Q: What does r2SCAN meta-GGA give for ScNi3Ga2 (P6/mmm)?
A: The closest Ni–Ga contact distance is 2.39 Å and the closest Sc–Ga contact distance is 2.90 Å.

Task: estimate the r2SCAN+U+rVV10 result for cubic Cs<sub>2</sub>HgMnCl<sub>6</sub> (Fm-3m).
Answer: closest Mn–Cl contact distance 2.52 Å, closest Hg–Cl contact distance 2.66 Å and closest Cs–Cl contact distance 3.66 Å

Q: What does r2SCAN meta-GGA give for hexagonal DyAgPb (P6<sub>3</sub>mc)?
A: The closest Ag–Pb contact distance is 2.85 Å and the closest Dy–Ag contact distance is 3.07 Å.

Task: estimate the r2SCAN meta-GGA result for hexagonal Y<sub>3</sub>Pd<sub>2</sub>Ag<sub>3</sub> (P-62m).
Answer: closest Y–Pd contact distance 2.90 Å and Ag–Ag nearest-neighbor distance 2.91 Å

Q: What does r2SCAN+U give for monoclinic ZnGa<sub>2</sub>VO<sub>6</sub> (C2/c)?
A: The closest V–O contact distance is 1.74 Å, the closest Ga–O contact distance is 1.82 Å and the closest Zn–O contact distance is 1.96 Å.

Q: What does r2SCAN+U give for triclinic Li<sub>6</sub>MnFe<sub>3</sub>(PO<sub>4</sub>)<sub>6</sub> (P1)?
A: The closest P–O contact distance is 1.51 Å, the closest Fe–O contact distance is 1.90 Å, the closest Mn–O contact distance is 1.91 Å and the closest Li–O contact distance is 1.93 Å.

Task: estimate the r2SCAN meta-GGA result for tetragonal La<sub>2</sub>Th<sub>2</sub>O<sub>7</sub> (P-4m2).
Answer: closest La–O contact distance 2.32 Å and closest Th–O contact distance 2.38 Å

Q: What does r2SCAN meta-GGA give for Zr3RhGa3 (Cmcm)?
A: The closest Rh–Ga contact distance is 2.48 Å, the Ga–Ga nearest-neighbor distance is 2.49 Å and the closest Zr–Ga contact distance is 2.75 Å.

Task: estimate the r2SCAN meta-GGA result for tetragonal Y<sub>2</sub>Ni<sub>2</sub>Ag (P4/mbm).
Answer: Ni–Ni nearest-neighbor distance 2.38 Å, closest Y–Ni contact distance 2.79 Å and closest Ni–Ag contact distance 2.91 Å

Task: estimate the r2SCAN+rVV10 result for monoclinic K<sub>2</sub>PuSnS<sub>4</sub> (P2/m).
Answer: closest Pu–S contact distance 2.70 Å, closest Sn–S contact distance 2.84 Å and closest K–S contact distance 3.14 Å

Task: estimate the r2SCAN+rVV10 result for BaUHfS6 (P-31c).
Answer: closest Hf–S contact distance 2.53 Å, closest U–S contact distance 2.55 Å and closest Ba–S contact distance 3.14 Å

Q: What does r2SCAN+rVV10 give for monoclinic SiBr<sub>2</sub>Cl<sub>2</sub> (C2/c)?
A: The closest Si–Cl contact distance is 2.03 Å and the closest Si–Br contact distance is 2.19 Å.